Crystal & Symmetry & Case & Theory & Remark & Result \\
\hline
Ga₂O₃ & C2/m, monoclinic & β-Ga2O3 structure type with b < c < a and β = 104°, under (010) biaxial tension, equal in-plane strains, zero out-of-plane normal stress & r2SCAN meta-GGA & past the first instability in r2SCAN & in-plane normal stress in the [100] direction at the highest stress (tensile positive, compressive negative) 15.1 GPa; normal stress σ acting in the plane at 90° to [100], at the highest point of the stress-strain curve (σ > 0 in tension) 30.8 GPa; min. Ga-O distance at max. stress (neighbors defined at zero strain) 1.84 Å; largest separation of initially neighbouring gallium and oxygen atoms at the highest stress reached 2.43 Å \\
C & Fd3̄m, cubic & under uniaxial strain perpendicular to (100), in-plane lattice parameters fixed & r2SCAN meta-GGA & past the first instability in r2SCAN & in-plane normal stress in the [010] direction at the highest stress (tensile positive, compressive negative) -20.9 GPa; normal stress σ acting in the plane at 90° to [010], at the highest point of the stress-strain curve (σ > 0 in tension) -20.9 GPa; shortest C–C bond length at peak stress among bonds present in the unstrained crystal 1.76 Å; length of the longest original C–C bond at the stress maximum 1.76 Å \\
Ta & Im3̄m, cubic & (100) equi-biaxial tensile straining with free Poisson relaxation perpendicular to the plane & r2SCAN meta-GGA & - & in-plane normal stress in the [010] direction at the highest stress (tensile positive, compressive negative) 6.43 GPa; normal stress σ acting in the plane at 90° to [010], at the highest point of the stress-strain curve (σ > 0 in tension) 6.43 GPa; shortest Ta–Ta bond length at peak stress among bonds present in the unstrained crystal 2.89 Å; length of the longest original Ta–Ta bond at the stress maximum 3.42 Å \\
Ge & Fd-3m & in uniaxial strain normal to (110), lateral lattice held & r2SCAN meta-GGA & - & in-plane normal stress in the [001] direction at the highest stress (tensile positive, compressive negative) 5.10 GPa; normal stress σ acting in the plane at 90° to [001], at the highest point of the stress-strain curve (σ > 0 in tension) 1.47 GPa; shortest Ge–Ge bond length at peak stress among bonds present in the unstrained crystal 2.51 Å; length of the longest original Ge–Ge bond at the stress maximum 2.82 Å \\
Mo & Im3̄m, cubic & under uniaxial strain perpendicular to (111), in-plane lattice parameters fixed & r2SCAN meta-GGA & past the first instability in r2SCAN & in-plane normal stress in the [11̄0] direction at the highest stress (tensile positive, compressive negative) 30.4 GPa; normal stress σ acting in the plane at 90° to [11̄0], at the highest point of the stress-strain curve (σ > 0 in tension) 30.4 GPa; shortest Mo–Mo bond length at peak stress among bonds present in the unstrained crystal 2.84 Å; length of the longest original Mo–Mo bond at the stress maximum 3.63 Å \\
NTa & P6̄m2, hexagonal & WC-type, equibiaxial tensile strain in the (0001) plane, relaxed along the plane normal & r2SCAN meta-GGA & past the first instability in r2SCAN & in-plane normal stress in the [21̄1̄0] direction at the highest stress (tensile positive, compressive negative) 69.5 GPa; normal stress σ acting in the plane at 90° to [21̄1̄0], at the highest point of the stress-strain curve (σ > 0 in tension) 69.5 GPa; min. Ta-N distance at max. stress (neighbors defined at zero strain) 2.49 Å; largest separation of initially neighbouring tantalum and nitrogen atoms at the highest stress reached 2.49 Å \\
AlN & P6₃mc, hexagonal & wurtzite-type, equal biaxial tensile strain parallel to (112̄0), out-of-plane lattice parameter optimized & r2SCAN meta-GGA & - & in-plane normal stress in the [0001] direction at the highest stress (tensile positive, compressive negative) 41.6 GPa; normal stress σ acting in the plane at 90° to [0001], at the highest point of the stress-strain curve (σ > 0 in tension) 43.2 GPa; min. Al-N distance at max. stress (neighbors defined at zero strain) 1.94 Å; largest separation of initially neighbouring aluminum and nitrogen atoms at the highest stress reached 2.22 Å \\
AlNi & Pm3̄m, cubic & (111) equi-biaxial tensile straining with free Poisson relaxation perpendicular to the plane & r2SCAN meta-GGA & past the first instability in r2SCAN & in-plane normal stress in the [11̄0] direction at the highest stress (tensile positive, compressive negative) 31.1 GPa; normal stress σ acting in the plane at 90° to [11̄0], at the highest point of the stress-strain curve (σ > 0 in tension) 31.1 GPa; min. Ni-Al distance at max. stress (neighbors defined at zero strain) 2.37 Å; largest separation of initially neighbouring nickel and aluminum atoms at the highest stress reached 2.87 Å; shortest Ni–Ni bond length at peak stress among bonds present in the unstrained crystal 3.18 Å; length of the longest original Ni–Ni bond at the stress maximum 3.18 Å \\